Computed values

α-germanium, In–S complex (In_Ge–S_Ge), at the measured lattice, charge 0, spin 1/2, about C3v symmetry, nucleus: Ge with 4 Ge at 2.45 to 2.46 Å, 9.8 Å from the atom with the most spin, mean of 3 alike | DD-PBE0 on HSE06 geometries (remark: the cell is far too small for this state; sensitive to the k-mesh) | N↑ − N↓ in the atom's Voronoi cell 0.004 electrons
Ir(111) (clean), band of the bend of CH bonded to two C and Ir (mixed with the bend of CH bonded to two C and Pt; C-C stretch of CH bonded to two C and Pt; the highest in wavenumber of 6 such; one mode per cell) at the reacting site after the step Pt(MeCp)Me3 → Pt(MeCp)Me2* + Me*, 1.0 nm² surface cell | rev-vdW-DF2 (remark: such values missed their lab check in r2SCAN+rVV10; other bonds also changed, which the equation doesn't show; the product may have lower forms) | wave number (harmonic) 1244 cm^-1
Mo_i in amorphous Na2Si2O5, Fermi level at the middle of the band gap | DD-PBE0 on r2SCAN geometries (remark: not checked against measurements; a learned potential made the glass; a higher charge may be more stable) | energetically favored charge state 2 e
4H-SiC in P63mc, Mg on Si's site next to interstitial F, 4H polytype, charge -1, C1 but nearly Cs symmetry, local vibrational mode: the 6th highest of 6 found about its light atoms, in a phonon gap | r2SCAN (remark: its lab check passed, but had no case like this; the structure changed as it relaxed; further local modes may be missing) | ²⁴Mg → ²⁶Mg isotope shift of the harmonic frequency (defect Mg atom substituted) -6.3 cm^-1 | isotopic shift Δω in the harmonic approximation (¹³C relative to ¹²C at a site 1.43 Å from the F of the defect) -6.1 cm^-1
a-InGaZnO (In:Ga:Zn = 5:1:3), Zn atom (bonded to 3 O and 1 H; to 4 O without the defect; 1.84 Å from the defect) at an O vacancy with one H 3.0 Å away (charge -1; as H on metal; the missing O was bonded to 1 Ga and 2 Zn; the metals nearest to the vacant site are Ga at 1.6 Å, Zn at 1.7 Å, Zn at 2.0 Å, Zn at 3.0 Å and Zn at 3.2 Å) | r2SCAN (remark: such values missed their lab check; a learned potential made the glass; it may ionize in a larger cell; metals trap two of the electrons, and in HSE06 such forms are almost never as stable as charge +1) | ⁶⁷Zn NMR quadrupolar coupling parameter C_Q 32.7 MHz | quadrupole asymmetry parameter η 0.34
TaF5* → TaF4* + F* over Al-terminated Al3Ta(110) in the presence of 7.2 CH3 per nm², supercell area of 1.4 nm² | RPBE//rev-vdW-DF2 (remark: the layer has a lower arrangement that the search missed; the saddle has no imaginary mode on a rigid slab; the layer rearranges into a lower form than its reference; any barrier to entering the layer is left out) | ETS − E(gas-phase reactant) 1.94 eV
tetragonal strontium titanate, substitutional Au on the Ti site, charge -2, spin 1/2, about C1 symmetry, nucleus: Ti with 6 O at 1.84 to 2.07 Å, 3.87 Å from the atom with the most spin | PBEsol on HSE06 geometries (remark: not checked against measurements; this charge is never the stable one; some of the distortion may be the host's own) | nuclear quadrupole coupling constant CQ of ⁴⁷Ti -25.5 MHz
theta-alumina, Mg–Si complex (Mg_Al–Si_Al), charge -1, spin 1/2, on the Al site with 4 O at a mean 1.77 Å and the Al site with 6 O at a mean 1.93 Å, about C1 symmetry, nucleus: O with 1 Si at 1.71 Å and 2 Al at 1.82 to 1.84 Å, 1.71 Å from the atom with the most spin | HSE06 (remark: this charge is never the stable one) | ¹⁷O A_iso -162 MHz | electron–nuclear dipolar coupling constant T for ¹⁷O (A∥ = A_iso + 2T) -14.9 MHz | ¹⁷O quadrupolar coupling constant CQ 3.78 MHz | η 0.79 | N↑ − N↓ in the atom's Voronoi cell 0.104 electrons | l = 0 projected spin population in the atom's PAW sphere 0.017 electrons
low quartz (silica), C–Zr complex (C_Si–Zr_Si), charge -1, spin 1/2, about C1 symmetry, nucleus: O with 1 C at 1.31 Å and 1 Zr at 2.00 Å, 1.31 Å from the atom with the most spin | HSE06 (remark: a lower, rearranged state exists) | ¹⁷O A_iso -70.7 MHz | electron–nuclear dipolar coupling constant T for ¹⁷O (A∥ = A_iso + 2T) -16.7 MHz | ¹⁷O quadrupolar coupling constant CQ -7.73 MHz | η 0.32 | N↑ − N↓ in the atom's Voronoi cell 0.096 electrons | l = 0 projected spin population in the atom's PAW sphere 0.008 electrons
HfO2 in Pca21, C on O's site next to Si on Hf's site, charge +4, at a 4-fold site of O, C1 symmetry, local vibrational mode: the 5th highest of 5 | r2SCAN (remark: its lab check passed, but had no case like this; may lie within the host's longitudinal optical band) | wave number within the harmonic approximation 813 cm^-1 | harmonic wavenumber ν̃ with the defect's carbon-12 atom replaced by carbon-13 809 cm^-1 | harmonic vibrational frequency with silicon-30 substituted for the defect's silicon-28 atom 812 cm^-1 | harmonic wavenumber after ¹⁶O → ¹⁸O isotopic substitution of one oxygen atom 1.68 Å from the defect's silicon 797 cm^-1
a-InGaZnO (In:Ga:Zn = 1:3:2), O atom (bonded to 2 Ga and 1 Zn at 1.83 to 1.95 Å), non-defective cell, melt-quench realization 6 | HSE06 on r2SCAN geometries (remark: such values missed their lab check; a learned potential made the glass) | C_Q (e²qQ/h) of ¹⁷O 5.88 MHz
amorphous indium-gallium oxide (2:1 In:Ga), Ga atom (bonded to 5 O; 3.91 Å from the defect) at an O vacancy (charge +2; the missing O was bonded to 3 In and 1 Ga; nearest metals Ga at 1.8 Å, In at 2.1 Å, In at 2.1 Å, In at 2.6 Å and Ga at 3.8 Å) | r2SCAN (remark: such values missed their lab check; a learned potential made the glass; includes a lasting rearrangement of the glass) | ⁷¹Ga quadrupolar coupling constant C_Q 7.7 MHz | quadrupole asymmetry parameter η 0.64
Si_i in amorphous Ta40W35Si25, geometry-optimized from the largest cavities, site average | r2SCAN (remark: a learned potential made the glass) | atoms-in-molecules (AIM) charge on Si at the saddle of the easiest diffusion jump -0.70 e | VB(Si) at the TS of the lowest-Ea hop 15.9 Å³ | local magnetic moment of Si at the transition state of the lowest-barrier jump 0 μ_B | closest-atom distance from Si at the transition state of the lowest-barrier diffusion hop 2.33 Å
diamond cubic silicon in Fd-3m, Au–Bi complex (Au_Si–Bi_Si), spin state with total moment 3 μB for defect charge +1 and 2 μB for defect charge 0, metastable form of the defect at charge 0 | HSE06 (remark: the spin is unsure; such values missed their lab check) | reorganisation energy λ for q = +1, starting at the q = 0 equilibrium geometry 0.09 eV | Huang-Rhys parameter for charge state +1, from the relaxed geometry of charge state 0 6.7 | ħΩ (charge +1, +1/0 configuration coordinate) 14 meV | reorganisation energy λ for q = 0, starting at the q = +1 equilibrium geometry 0.09 eV | Huang-Rhys parameter for charge state 0, from the relaxed geometry of charge state +1 6.7 | ħΩ (charge 0, +1/0 configuration coordinate) 14 meV
polar orthorhombic (Pca21) HfO2 with Ce on 6.25% of the cation sites, clamped to the polar phase's (001) plane at +3% biaxial strain, in its own lowest orientation, one quasi-random Hf30Ce2O64 cell | PBEsol (remark: not checked against measurements) | minimum pseudocubic lattice parameter 4.953 Å | second-longest pseudocubic lattice parameter 5.197 Å | longest pseudocubic lattice constant 5.405 Å
amorphous gallium-zinc oxide (1:5 Ga:Zn), H atom (neighbours Ga at 1.65 Å (which has 3 O), Zn at 1.79 Å (3 O); nearest O at 2.83 and 2.83 Å) at an O vacancy holding one H (charge +1; as H on metal; the missing O was bonded to 1 Ga and 2 Zn; nearest metals Ga at 1.8 Å, Zn at 1.9 Å, Zn at 2.4 Å, Zn at 3.3 Å and Zn at 3.6 Å) | HSE06 on r2SCAN geometries (remark: such values missed their lab check, which had only other elements; a learned potential made the glass) | quadrupolar coupling C_Q(²H) 0.082 MHz | quadrupole asymmetry parameter η 0.14
Ga vacancy near the SiO2 interface on both polar faces of GaN, 3.3 Å into GaN from interface 1, Ga-polarity (0001) face of GaN touching SiO2, 4 bonds to N | HSE06 (remark: one site in one model) | total spin magnetization in charge state -1 2 μ_B | d_min(N–N) across the vacancy, q = -1 3.45 Å | maximum Hirshfeld spin moment on a single atom (N), charge state -1 0.76 μ_B
the gas-phase protolysis WOCl4 + HN(CH3)2 → WO(N(CH3)2)Cl3 + HCl | ωB97X-D3(BJ) | entropy of reaction at 298 K and 1 bar -10.4 J/(mol K) | change in zero-point energy on reaction -12.4 kJ mol⁻¹
Mo(110) (clean surface), N atom (bonded to 2 C and Mo) of intact adsorbed Mo(NMe2)4, at a coverage of 0.89/nm² | r2SCAN+rVV10 (remark: partly dissociated, with a bond stretched by over 18%) | minimum N–C bond length 1.43 Å | longest N–C bond 1.45 Å | d_N-Mo 1.99 Å | Δz above the uppermost heavy atom of the adsorbate-free surface 3.5 Å
amorphous indium-zinc oxide (1:1 In:Zn), O atom (bonded to 2 In and 2 Zn; 2.76 Å from the defect) at interstitial H (charge -1; as H on metal; nearest metals Zn at 1.7 Å, Zn at 1.8 Å, Zn at 2.8 Å, Zn at 3.1 Å and In at 3.5 Å) | HSE06 on r2SCAN geometries (remark: such values missed their lab check; a learned potential made the glass; usually not the lowest form at this charge) | C_Q (e²qQ/h) of ¹⁷O 1.28 MHz
bixbyite indium oxide in Ia-3, Zn–Zr complex (Zn_In–Zr_In), most stable geometry for each charge state | DD-r2SCAN (remark: the pair may not be bound; not checked against measurements) | relaxation volume for q = +2, EF at the VBM -0.4 Å³ | trace of the relaxation volume tensor for q = +2, EF at the CBM 11.0 Å³
CH3CCH adsorbed on Si/Ti-terminated Ti5Si3(0001) | RPBE//rev-vdW-DF2 (remark: the same calculation in rev-vdW-DF2 missed its lab check on binding energies; the program warned about an electronic state) | adsorption Gibbs free energy ΔG_ads(T, p) at T = 200 °C and p = 10 Pa, harmonic approximation -1.81 eV | adsorption Gibbs free energy ΔG_ads(T, p) at T = 300 °C and p = 10 Pa, harmonic approximation -1.53 eV | adsorption Gibbs free energy ΔG_ads(T, p) at T = 400 °C and p = 10 Pa, harmonic approximation -1.25 eV
(0001)-oriented beta-Si3N4 with surface concentrations of 6.0 NH2/nm2 and 6.0 NH/nm2, reaction N-Si(SiCl3)Cl2* + NH2 → N-Si(SiCl3)Cl(NH2)* + Cl (ligand's substitution by a radical; following N-H* + Si2Cl6 → N-Si(SiCl3)Cl2* + HCl; the grafted Si is bonded to one NH of the surface; SiCl3 = trichlorosilyl), cell area 1.50 nm² | transition-state theory on HSE06-D3(BJ)//r2SCAN+rVV10 with a ωB97M-V cluster correction (remark: not checked against measurements; a barrierless path may exist) | log10(r/s⁻¹) per free site from the gas at 1 Torr and 100 °C -2.6 | log10(r/s⁻¹) per free site from the gas at 1 Torr and 200 °C -1.6 | log10(r/s⁻¹) per free site from the gas at 1 Torr and 300 °C -1.0 | log10(r/s⁻¹) per free site from the gas at 1 Torr and 400 °C -0.5 | log10 k_forward in s⁻¹ out of the initial state at 100 °C 4.9 | log10 k_forward in s⁻¹ out of the initial state at 200 °C 6.3
the aqueous cleavage of the Zr-O bond of Zr(OH)2F-OZr(OH)3 (a cluster model of ZrO2) by H2O2 (keeping its O-O bond), 3 further explicit waters, etchant at 1 mol/L, a path on which the metal first binds the new group | B3LYP-D4/C-PCM (remark: this method missed its lab check; the metal has fewer neighbors than in many solids, so may react far more easily than its film; the metal may hold too few waters; ωB97M-V's barriers on metals are below measured ones; forms with a further bridge, which can be much lower, were left out) | Gibbs free energy increase at 25 °C between the two points that define the ωB97M-V barrier 41.6 kJ mol⁻¹